Simulation summary

Within ωB97M-V/C-PCM//B3LYP-D4, the hydrolysis of the Si–O bond of Si(OCH2CH3)3-OCH2CH3 in aqueous solution (neat H₂O, associative path, 3 added explicit H₂O) (remark: this method missed its lab check) is found to have a Gibbs energy change ΔG for forming the prereaction complex from the separated reactants at 25 °C of 19.3 kJ mol⁻¹, a G_rel of the 1st TS (Si–O formation with 3-fold H transfer, 25 °C, separated reactants as reference) of 109.9 kJ mol⁻¹, a ΔG(INT1, adduct) at 25 °C relative to separated reactants of 56.5 kJ mol⁻¹, a free energy of intermediate 2 (an adduct) with respect to the isolated reactants at 25 °C of 114.5 kJ mol⁻¹ and a G(product complex) − G(separated reactants) at 25 °C of 8.2 kJ mol⁻¹.
Within DD-RSH-CAM, F_{i} in cubic TeZn is found to have a nearest-neighbor F-Zn distance (charge state +1) of 1.98 angstrom and a nearest-neighbor F-Zn distance (charge state -1) of 2.20 angstrom.
Within LAK ΔSCF on r2SCAN geometries, an O atom (neighbours Zn at 1.94 Å (which has 3 O), In at 2.09 Å (6 O), In at 2.16 Å (6 O); 3.1 Å from the defect) at an O vacancy (charge 0; the missing O was bonded to 1 In, 1 Ga and 1 Zn; nearest metals Zn at 1.5 Å, Ga at 1.7 Å, In at 2.7 Å, Zn at 3.2 Å and Zn at 3.4 Å) in amorphous In-Ga-Zn oxide (In:Ga:Zn = 5:1:6) (remark: not checked against measurements; a learned potential made the glass; it may ionize in a larger cell) is found to have an oxygen 1s core-level binding energy minus its mean value in the film without defects of -1.30 eV.
The initial uptake of PCl3 with no inhibitor on Si0.5Ge0.5(100)-(2×1), with one H on each dimer atom versus amorphous SiO2 with 4.1 OH per nm² (at 10 Pa precursor) was studied in transition-state theory on HSE06-D3(BJ)//r2SCAN+rVV10 (no better than guessing on published processes) (remark: r2SCAN+rVV10 missed its lab check on sticking probabilities; first steps on ideal surfaces, not a film's selectivity; one patch of a glass that a learned potential made; the limits are for a further step that takes 1 s or no time; the slab has a lower form; this approach missed its lab check on selectivity; uptake on H-terminated SiGe may be too low), where its low end of the range for log10 of the rate of uptake on H-capped SiGe normalised to that on SiO2 at 500 °C equals -0.6, its low end of the range for log10 of the rate of uptake on H-capped SiGe normalised to that on SiO2 at 600 °C equals -1.7, its upper bound on the difference in log10 uptake rate at 500 °C (H-terminated SiGe minus SiO2) equals 0.4 and its upper bound on the difference in log10 uptake rate at 600 °C (H-terminated SiGe minus SiO2) equals 0.3.